First-principles data

compound & space group & case & theory & magnetization M [μB/atom] \\
\hline
MgMnAu$_{2}$(110) & P4/mmm, No. 123 & 4.5 Å thick film & PBEsol & 1.11 \\